| Compound | Symmetry | System | Theory | Result |
|---|---|---|---|---|
| ilmenite-type NaNbO3 | R-3 | -2% biaxial strain in the (0001) plane | vdW-DF2 | energy relative to the unstrained cell 9.293 meV/atom; mean in-plane stress, positive in tension -5.433 GPa |
| In4Al3P6Sb | Cm, no. 8 | under +4.5% shear between [001] and [010] | GGA-PBEsol | energy relative to the unstrained cell 6.526 meV/atom; shear stress 1.919 GPa |
| MgTiIrAl | F-43m, no. 216 | +2.4% biaxial strain parallel to (001) | MACE-MPA-0 (machine-learned potential) | energy relative to the unstrained cell 7.689 meV/atom; mean in-plane stress, positive in tension 3.465 GPa |
| GaAl3PAs3 | Amm2, no. 38 | +3% (001) biaxial strain, out-of-plane dimension fixed | PET-OMat-S (machine-learned potential) | energy relative to the unstrained cell 18.83 meV/atom; mean in-plane stress, positive in tension 4.122 GPa |